Computed values

Q: What does r2SCAN meta-GGA give for tetragonal Cu16Fe7PdSn8Se32 (#121) (remark: the magnetic order is undecided)?
A: The net magnetic moment is 0.16 μB/atom.

Task: estimate the HSE06+D3 result for tetragonal Zn2GeTe4 (#121).
Answer: net magnetic moment 0.00 μB/atom

Task: estimate the r2SCAN meta-GGA result for ZnSiAsP (I212121).
Answer: volume 20.1 Å³/atom

Task: estimate the r2SCAN meta-GGA result for fluorine at an interstitial site (F_i) in monoclinic Pd3Sn4 (#12).
Answer: binding energy of one added F atom 2.44 eV, volume that one added F atom takes up 14.0 Å³ and change of the cell's net moment with one F atom added 0.00 μB

Task: estimate the r²SCAN+U, scaled to measurement result for monoclinic RbKZnI4 (#11).
Answer: energy of Mn²⁺'s emission from r2SCAN+U 2.29 eV

Task: estimate the r2SCAN meta-GGA result for hexagonal GaZr4N3 (#194).
Answer: density 7.03 g/cm³, energy above competing phases 33 meV/atom, cohesive energy 6.61 eV/atom and states at Fermi level 0.24 per eV per atom

Q: What does r2SCAN meta-GGA give for the (201) surface of Dy2InGe2 (P4/mbm)?
A: The work function is 3.89 eV.

Task: estimate the r2SCAN meta-GGA result for monoclinic AgGaTeSe (#9).
Answer: shear modulus 18 GPa and Young's modulus 48 GPa

Q: What does r²SCAN+rVV10 give for LuCoSn (Pnma)?
A: The shear modulus is 54 GPa and the Young's modulus is 133 GPa.

Q: What does r²SCAN+U give for inverse spinel MgFe2O4 (#74)?
A: The net magnetic moment is 0.00 μB/atom.
Experiment gives MgFe2O4 (spinel, Fd-3m) a saturation moment per atom of 0.157 μB.

Q: What does r2SCAN meta-GGA give for Mo as a dilute alloying solute in hexagonal Hf2GaN (#194)?
A: The heat of solution of Mo is 0.77 eV, the heat of solution of Mo at saturation is 0.92 eV and the change of volume by one atom of Mo is 1.6 Å³.

Task: estimate the r2SCAN meta-GGA result for L21 ScAg2In.
Answer: density 8.15 g/cm³, energy above competing phases -34 meV/atom, cohesive energy 3.38 eV/atom and states at Fermi level 0.38 per eV per atom

Task: estimate the r2SCAN meta-GGA result for monoclinic NbRh(001) surface (#10).
Answer: work function 4.50 eV

Task: estimate the r²SCAN+rVV10 result for monoclinic GePN3 (#4).
Answer: bulk modulus 118 GPa

Task: estimate the r2SCAN meta-GGA result for η-Ti4Ni2O.
Answer: net magnetic moment 0.45 μB/atom

Task: estimate the r²SCAN, against HSE06's band edges result for oxygen at an interstitial site (O_i) in orthorhombic CdBe2Se3 (#43).
Answer: defect's acceptor level, above the valence-band top 1.31 eV and defect's deepest level, from the nearer band edge 1.34 eV

Q: What does r2SCAN meta-GGA give for the (0001) surface of Cu9Au5 (R-3m) (another cut)?
A: The surface energy is 0.99 J/m2.

Q: What does r²SCAN+rVV10 give for tetragonal ordered BeTe0.5Se0.5 (#122)?
A: The density is 4.75 g/cm³, the energy above competing phases is 27 meV/atom and the cohesive energy is 3.92 eV/atom.

Q: What does r2SCAN meta-GGA give for orthorhombic La3SiO2N3 (#42)?
A: The formation energy is -2.34 eV/atom.

Q: What does r²SCAN+rVV10 give for the (02-21) surface of Sb(N3)3 (R-3)?
A: The surface energy is 0.21 J/m2.

Q: What does r2SCAN meta-GGA give for hexagonal Hf2NbB6 (#191)?
A: The volume is 9.7 Å³/atom.

Task: estimate the r2SCAN meta-GGA result for hydrogen at an interstitial site (H_i) in rhombohedral Sr3Ag2 (#148).
Answer: binding energy of one added H atom 0.75 eV, volume that one added H atom takes up -7.4 Å³ and change of the cell's net moment with one H atom added 0.00 μB

Q: What does r²SCAN+rVV10 give for tetragonal Sc3Ir5Si2(111) surface (#127)?
A: The surface energy is 2.44 J/m2.

Q: What does RPBE give for orthorhombic MoGe2(001) surface (#62)?
A: The work function is 4.47 eV.